Calculated properties

At the r2SCAN level, Y2Zn3 [Cmcm] (remark: the magnetic order is undecided) shows a maximum magnetic moment on an individual atom of 0.16 μ_B, a saturation magnetic polarisation J_s of 0.05 T, a magnitude of the spin polarization at the Fermi level of 21 % and an energy change from FM to the most stable non-FM ordering of 3 meV per magnetic atom.
At the r2SCAN level, the Hf₂Co₂Zn (100) surface [P4/mbm] shows a surface energy γ of 1.91 J/m2.
According to r2SCAN, TaW₄ [I4/m] has a ρ_calc of 18.73 g/cm³, an energy above the convex hull of competing phases of 3 meV/atom, a cohesive energy E_c of 8.05 eV atom⁻¹ and a DOS(E_F) of 0.35 per eV per atom.
At the r²SCAN+U level, BaVO₃ [P1] shows a maximum magnetic moment on an individual atom of 1.40 μ_B, a saturation magnetic polarisation J_s of 0.00 T and an energy change from FM to the most stable non-FM ordering of -5 meV per magnetic atom.
At the HSE06 level, ZnIn2SnO6 [R3] shows a calculated bandgap of 3.01 eV.
According to r2SCAN, Pd₈In₂Te [P4/mmm] has a V/N of 16.9 Å³ per atom.
According to r2SCAN, PtZnSn [F4̄3m] has a formation enthalpy of -0.49 eV atom⁻¹.
At the r2SCAN level, TaCu3 [Pm-3m] shows a ρ_calc of 11.47 g/cm³, a cohesive energy E_c of 4.52 eV atom⁻¹ and a DOS(E_F) of 1.422 per eV per atom.
According to r2SCAN, NbMoBN [Cmcm] has a formation enthalpy of -0.91 eV atom⁻¹.
According to r2SCAN, Ta₂Sn [I4/mmm] has a V/N of 19.0 Å³ per atom.
At the r2SCAN level, the Ce₃Zr₅O₁₆ (110) surface [C222] shows a surface energy γ of 1.86 J/m2.
According to r2SCAN, the (010) surface of Sr3Hg2Tl [Cmmm] (remark: on (010), N nearest to Sr, H to Hg) has a r2SCAN dissociative adsorption energy of NH₃ (adjacent fragments) of -1.03 eV.